Calculated properties

Task: estimate the DFT (r2SCAN) result for migration of the H interstitial in tetragonal N3 Ta4 (space group I4/mmm) (remark: not checked against measurements).
Answer: E_m in the (001) plane (w/o ZPE) 2.89 eV and ZPE-corrected diffusion barrier in the (001) plane 2.98 eV

Task: estimate the r²SCAN+rVV10 on rescaled r²SCAN geometries result for migration of the B interstitial in trigonal divanadium nitride (space group P-31m) (remark: not checked against measurements; the lowest interstitial has a host atom off its site, which may take a high barrier to reach; in the undisturbed crystal it would dissolve less, bind to vacancies more strongly and perhaps move faster).
Answer: E_m in the (001) plane (w/o ZPE) 2.40 eV and energy barrier to diffusion parallel to the (001) plane with zero-point vibrational energy from r2SCAN 2.37 eV

Q: What does PBEsol on rescaled r²SCAN geometries give for migration of the Br interstitial in orthorhombic iridium monosilicide (space group Pnma) (at rest Br takes a site of Si and pushes that atom out) (remark: not checked against measurements; the lowest interstitial has a host atom off its site, which may take a high barrier to reach; the small cell strains the interstitial, raising its energy; the small cell strains the saddle, raising its energy)?
A: The E_m in the (001) plane (w/o ZPE) is 1.69 eV and the energy barrier to diffusion parallel to the (001) plane with zero-point vibrational energy from r2SCAN is 1.69 eV.